Calculated properties

LDA on r²SCAN+rVV10 geometries run on vacuum-separated Hf0.5Zr0.5O2 (-111) slab containing 6 cation layers and constructed from the monoclinic structure (space group P21/c), Hf and Zr in alternate planes, 2×1 cell, bare, doped with 1 Si for Hf per 88 Å² cell, dopants in the outermost cation layer (remark: the same calculation in r2SCAN+rVV10 missed its lab check) finished: segregation energy from the film's middle (negative if favorable) = -1.296 eV per Si
LAK on r²SCAN geometries run on amorphous In-Ga-Zn oxide (In:Ga:Zn = 1:1:2), O atom (bonded to 1 Ga and 2 Zn; 3.16 Å from the defect) at an O vacancy with one H 2.1 Å away (charge -1; as H on metal; the missing O was bonded to 1 Ga and 3 Zn; the metals nearest to the vacant site are Ga at 1.5 Å, Zn at 1.7 Å, Zn at 1.8 Å, Zn at 2.0 Å and Zn at 3.3 Å) (remark: such values missed their lab check; a learned potential made the glass; it may ionize in a larger cell; metals trap two of the electrons, and in HSE06 such forms are almost never as stable as charge +1) finished: quadrupole coupling C_Q of ¹⁷O = 5.19 MHz